Calculated properties

Calculations on In-site W (W_In) in IGZO (InGaZnO4) [No. 10] (ordered-cation model, ground-state structure for each q) with HSE (remark: a doubtful state; the supercell may bias an open shell's anisotropy; its two charges lie on unlike sites or axes; not checked against measurements) yield a (+3/+2) charge transition level above the VBM at -1.5% hydrostatic volume change of 1.955 eV, a (+3/+2) charge transition level above the VBM at +1.5% hydrostatic volume change of 2.212 eV, a thermodynamic transition level ε(+3/+2) relative to the valence band maximum under -2% biaxial strain in the (001) plane of 2.320 eV, a thermodynamic transition level ε(+3/+2) relative to the valence band maximum under +2% biaxial strain in the (001) plane of 2.036 eV, a (+3/+2) charge transition level above the VBM at -1% strain under uniaxial stress along [100] of 2.056 eV and a (+3/+2) charge transition level above the VBM at +1% strain under uniaxial stress along [100] of 2.112 eV.
Calculations on Al on Hf's site next to N on O's site in monoclinic HfO2 [P21/c] (in its lowest form at each charge) with HSE (remark: the pair may not be bound; its two charges lie on unlike sites or axes; not checked against measurements) yield a (+2/-2) charge transition level above the VBM at -1.5% hydrostatic volume change of 2.428 eV, a (+2/-2) charge transition level above the VBM at +1.5% hydrostatic volume change of 2.425 eV, a thermodynamic transition level ε(+2/-2) relative to the valence band maximum under -2% biaxial strain in the (001) plane of 2.388 eV, a thermodynamic transition level ε(+2/-2) relative to the valence band maximum under +2% biaxial strain in the (001) plane of 2.479 eV, a (+2/-2) charge transition level above the VBM at -1% strain under uniaxial stress along [100] of 2.433 eV and a (+2/-2) charge transition level above the VBM at +1% strain under uniaxial stress along [100] of 2.409 eV.
With HSE, we obtain for Si-site Ga (Ga_Si) in 4H-silicon carbide (minimum-energy configuration at every charge state) (remark: not checked against measurements) a (0/-1) charge transition level above the VBM at -1.5% hydrostatic volume change of 0.311 eV, a (0/-1) charge transition level above the VBM at +1.5% hydrostatic volume change of 0.304 eV, a thermodynamic transition level ε(0/-1) relative to the valence band maximum under -2% biaxial strain in the (001) plane of 0.318 eV, a thermodynamic transition level ε(0/-1) relative to the valence band maximum under +2% biaxial strain in the (001) plane of 0.168 eV, an ε(0/-1) − E_VBM for the lowest-energy orientation under [100] uniaxial stress at -1% strain of 0.303 eV and an ε(0/-1) − E_VBM for the lowest-energy orientation under [100] uniaxial stress at +1% strain of 0.300 eV.
With HSE, we obtain for O-site N (N_O) in α-quartz germania (minimum-energy configuration at every charge state) (remark: the supercell may bias an open shell's anisotropy; not checked against measurements) a (0/-1) charge transition level above the VBM at -1.5% hydrostatic volume change of 3.529 eV, a (0/-1) charge transition level above the VBM at +1.5% hydrostatic volume change of 3.528 eV, a thermodynamic transition level ε(0/-1) relative to the valence band maximum under -2% biaxial strain in the (001) plane of 3.518 eV, a thermodynamic transition level ε(0/-1) relative to the valence band maximum under +2% biaxial strain in the (001) plane of 3.512 eV, an ε(0/-1) − E_VBM for the lowest-energy orientation under [100] uniaxial stress at -1% strain of 3.531 eV and an ε(0/-1) − E_VBM for the lowest-energy orientation under [100] uniaxial stress at +1% strain of 3.533 eV.